the reaction Ti(NH2)Cl2* + H* → Ti(NH2)Cl* + HCl* on N/Ti-terminated TiN(100); optB88-vdW//rev-vdW-DF2 (remark: the same calculation in rev-vdW-DF2 missed its lab check; only an estimate, as no saddle converged; a reactant or product has no intact minimum); activation barrier with respect to the separately adsorbed reactants 2.13 eV